First-principles data

| formula | space group | case | theory | remark | result |
|---|---|---|---|---|---|
| ditungsten trinitride (W2N3) | P6_3/mmc | - | r2SCAN+D3(BJ) | - | ΔEf -0.21 eV/atom |
| MgCd4Se5 | Cm | (010) surface, 6.4 Å film | PBEsol | - | γ_surf 0.40 J m⁻² |
| SnPbTeS | Pmmm | - | r2SCAN | - | ρ_calc 6.746 g/cm³; average nearest-neighbor distance 3.101 angstrom; cell parameter a 6.202 angstrom; b 6.202 angstrom; cell length c 6.215 angstrom; average bond length from S to its 6 closest atoms 3.103 angstrom |
| WMoCrC3 | P3m1 | neutral Cr vacancy, 24-atom cell, from the pure elements | r2SCAN | - | defect formation energy 5.29 eV |
| (0 1 0) HgPb2O2Cl2 surface | C2/m | 9.7 Å thick layer | HSE06 | - | calculated direct band gap 3.675 eV |
| SnZr4C2Se | P-6m2 | - | PBEsol | - | bulk modulus B 149 GPa |
| MoSi2C3 | P6_3mc | - | LDA | - | near-Fermi-level density of states (DOS, window half-width ≈ 0.4 eV) 0.312 states/eV per atom |
| intermetallic YCo3Ga2 | P6/mmm | neutral gallium interstitial, 36 atoms per supercell | PBEsol | doubtful | spin polarisation near the Fermi level -31.29 %; net μ_spin per cell 6.907 μB; largest on-site spin moment 0.691 μB |
| (0 0 1) intermetallic Y3Pt surface | Pnma | 16.1 Å thick layer | HISS | - | calculated bandgap energy 0.00 eV |
| Hf2NbC3 (hafnium niobium carbide) | P-3m1 | neutral hafnium vacancy defect, vs. pure elements, 24 atoms/cell | HSE06 | doubtful: it includes the strain energy of another functional's geometry | defect formation energy 8.95 eV |
| tetragonal TlS | I4/mcm | (101) surface, 5.1 Å film | PBEsol | - | electron affinity 3.60 eV |
| Na2FrAsS4 | I-42m | - | r2SCAN+D3(BJ) | - | directionally averaged hole effective mass (harmonic mean) 1.329 m_e |
| Zn3Hg3Se3STe2 | Cm | - | PET-OMat-S (machine-learned potential) | - | ΔEf -0.37 eV/atom |
| LiYI4 | P2/m | sheet, 2 layers | HSE06+D3 | - | average nearest-neighbor distance 3.000 angstrom; thickness t measured between outermost atomic centres 10.78 angstrom; average layer spacing d_avg 7.200 angstrom |
| (1 0 0) intermetallic Fe5Rh surface | C2/m | 8.6 Å thick layer | PBEsol | - | γ_surf 2.85 J m⁻² |
| intermetallic MnAu7 | I4/mmm | neutral manganese vacancy defect, 32 atoms per supercell | PBEsol | - | near-Fermi-level density of states (DOS, window half-width ≈ 0.4 eV) 0.378 states/eV per atom; spin polarisation near the Fermi level -8.58 %; net μ_spin per cell 4.574 μB; largest on-site spin moment 4.247 μB |
| intermetallic Hf3Ru4Al | Pmmm | - | PBEsol | - | ΘD (elastic) 376.9 K |
| A15 Cr3Ge | - | gallium substitutional on germanium, with 25% gallium | PBEsol+DMFT | - | largest screened d-shell local moment in the paramagnetic phase 0.201 μB; maximum equal-time d-shell moment 1.969 μB |
| HfVSn2O8 (hafnium vanadium tin oxide) | Immm | - | r2SCAN | - | total magnetic moment per atom 0.08 μB/atom |
| UTi2O6 | C2/m | - | r2SCAN | - | total magnetic moment per atom 0.22 μB/atom |
| (1 0 0) intermetallic NiAg2Cu4 surface | I4mm | 6.9 Å thick layer | HSE06 | doubtful: the cells may differ in a second way, such as a distortion that only some of them made, so their differences needn't come from the stated change | work function 4.08 eV |
| Sc3SnS2 | C2/m | - | WC | - | near-Fermi-level density of states (DOS, window half-width ≈ 0.4 eV) 0.597 states/eV per atom |
| (0 0 1) intermetallic Ti8In surface | I4/mmm | 7.8 Å thick layer | r2SCAN | - | near-Fermi-level density of states (DOS, window half-width ≈ 0.2 eV) 1.261 states/eV per atom |
| ordered Hg0.5Zn0.5Se0.5Te0.5 | Pmn2_1 | - | TM | doubtful: it includes the strain energy of another functional's geometry | ΔEf -0.27 eV/atom |
| (11-20) ordered Rb0.5K0.5CdAs surface | P-3m1 | 6.8 Å thick layer | HISS | - | calculated direct band gap 1.165 eV |
| MgCuAs (magnesium copper arsenide) | P6_3mc | (10-10) surface, 10.6 Å thick layer | r2SCAN+rVV10 | - | γ_surf 1.32 J m⁻² |
| SnTeS4 | C2/m | - | SG4 | - | average electron effective mass 0.51 m_e |
| MgV2O4 (magnesium vanadium oxide) | I4_1/amd | niobium substitutional on magnesium, site fraction 1/4 | r2SCAN+D3(BJ) | not the ground state; doubtful: the cell's symmetry or starting geometry may have kept it from a lower structure | substitution energy E_sub 2.94 eV |
| intermetallic Pd7Cu5 | C2/m | - | MACE-MPA-0 (machine-learned potential) | - | lowest Γ-point phonon frequency excluding acoustic modes (imaginary reported as negative) 55.70 1/cm |
| MgGa5 | R32 | neutral Mg vacancy, 24-atom cell, Ga-rich | OFR2 | doubtful: it includes the strain energy of another functional's geometry | defect formation energy 0.84 eV |
| (1 0 0) intermetallic Mo3Al8 surface | C2/m | 4.5 Å thick layer | HSEsol | - | near-Fermi-level density of states (DOS, window half-width ≈ 0.2 eV) 0.439 states/eV per atom |
| ordered YNiAl0.5Ga1.5 | Cm | - | PBEsol | - | atomic volume 16.9 Å^3/atom |